At the PBEsol ΔSCF on r2SCAN+rVV10 geometries level, an F atom (bonded to C; one of 6 alike) of intact adsorbed octafluorocyclobutane on hydroxylated monoclinic HfO2(-111), with 2.3 terminal OH and 2.3 bridging OH per nm² (coverage 0.76 per nm²) (remark: not checked against measurements) shows a core-level F 1s binding-energy shift (relative to F bonded to C in gaseous C4F8) of -0.48 eV.
At the PBEsol ΔSCF on r2SCAN+rVV10 geometries level, an F atom (bonded to Mo, and to Ru of the surface; one of 3 alike) of intact adsorbed MoF6 on Ru(0001)-(2×2) with 0.25 ML of O in hcp sites (coverage 0.99 per nm²) (remark: not checked against measurements; partly dissociated, with a bond stretched by over 18%) shows a core-level F 1s binding-energy shift (relative to F bonded to Mo in gaseous MoF6, after adding the adsorbate-free surface's work function) of -4.24 eV.
At the PBEsol ΔSCF on r2SCAN+rVV10 geometries level, an F atom (bonded to Si; accepting an H bond from O) of intact adsorbed SiF2 on amorphous SiO2 with 4.1 OH groups/nm² (coverage 0.69 per nm²) (remark: not checked against measurements; one small patch, and a learned potential made the glass; the surface is metastable, as it has a lower form; at best metastable, as a reacted form is lower) shows a core-level F 1s binding-energy shift (relative to F bonded to Si in gaseous SiF2) of -1.84 eV.
According to HSE06 ΔSCF on r2SCAN+rVV10 geometries, an F atom (bonded to C; one of 3 alike) of intact adsorbed CF4 on clean (0001) face of Al2O3 in the alpha phase (coverage 0.73 per nm²) (remark: not checked against measurements) has a core-level F 1s binding-energy shift (relative to F bonded to C in gaseous CF4) of -0.08 eV.
At the PBEsol ΔSCF on r2SCAN geometries level, interstitial F neighboring S at a substitutional site in c-Si (charge +1, atom: F with 1 Si at 1.62 Å, part of the defect) (remark: such values missed their lab check, which had only other elements; one k-point can split like atoms by about 0.3 eV) shows a core-level F 1s binding-energy shift (relative to interstitial F at charge +1) of -1.99 eV.